We ran BEEF-vdW on Cu4AlTe5 [I-4] and found that its magnetic moment is 0.00 μ_B/atom.

When YAlB2O6 [C2/c] is calculated with a fit to the RPA's screening (on r2SCAN's bands), the screening wave vector is 1.53 Å⁻¹.

When tetragonal FeHf2C2 [I4/mmm, No. 139] is calculated with r2SCAN meta-GGA, the bulk elastic modulus is 197 GPa.

We ran r2SCAN meta-GGA on orthorhombic OsFe4 [Fmmm, No. 69] and found that its theoretical density is 10.99 g/cm3, its decomposition energy (negative if stable) is 91 meV per atom, its cohesive energy is 5.27 eV/atom and its electronic DOS g(EF) is 0.73 per eV per atom.